Computed values

crystal	system	theory	remark	¹⁴N HFC principal value Aii (lowest in magnitude) [MHz]	nitrogen-14 hyperfine interaction tensor eigenvalue with the middle absolute value [MHz]	¹⁴N hyperfine A-tensor eigenvalue with the largest absolute value [MHz]	core spin-polarisation contribution to the ¹⁴N Fermi contact term [MHz]
beta-trisilicon tetranitride	Ti at an interstitial site (Ti(i)), charge 0, spin 1, about Ci symmetry, nucleus: N with 3 Si at 1.73 to 1.74 Å, 3.29 Å from the atom with the most spin, mean of 2 alike	HSE06 hybrid DFT	this charge is never the stable one	2.39	2.42	3.71	-0.22